RPA@r2SCAN run on HKSe in R3m (remark: doubtful: it includes the strain energy of another functional's geometry) finished: ΔHf = -0.82 eV/atom; vs experimental value: HKSe (R-3m): formation enthalpy = -0.519 eV/atom (298 K)
r²SCAN run on Ir₅Ru in Cmmm, biaxially strained by +2% in the (001) plane finished: maximum distance from Ru to its first-shell neighbors = 2.743 angstrom, strain along the (001) plane normal = -1.544 %
PBEsol+SOC run on AlCoIrZr in F-43m, biaxially strained by +2.4% in the (001) plane finished: DOS near EF (about ±0.2 eV) = 0.402 states/eV per atom, maximum atom-resolved spin moment = 0.965 μ_B, largest single-atom μ_orb (magnitude) = 0.023 μ_B
BEEF-vdW run on SbTe2 in C2/m, on the lattice of AsTe2 finished: DOS near EF (about ±0.2 eV) = 0.472 states/eV per atom
PET-OMat-S (machine-learned potential) run on ThSi2-type yttrium disilicide, biaxially strained by +3% in the (110) plane, cell otherwise fixed (remark: without LO-TO splitting) finished: top zone-centre optical mode = 347 1/cm
GFN1-xTB (tight binding) run on ordered InP₀.₈As₀.₂ in I-4m2 finished: isotropic shear modulus μ (Hill approximation) = 22.38 GPa, modulus of elasticity (Hill average) = 60.18 GPa, single-crystal elastic constant C11 = 100.1 GPa, single-crystal elastic constant C12 = 39.63 GPa, single-crystal elastic constant C13 = 53.97 GPa, single-crystal elastic constant C33 = 85.44 GPa
HSE06 run on CoNi₃ in R-3m, biaxially strained by +2.4% in the (0001) plane, cell otherwise fixed finished: calculated Eg = 0.00 eV
PBEsol run on ordered Cs₀.₅Rb₀.₅AuIF₂ in Cm (remark: without LO-TO splitting) finished: top zone-centre optical mode = 572 1/cm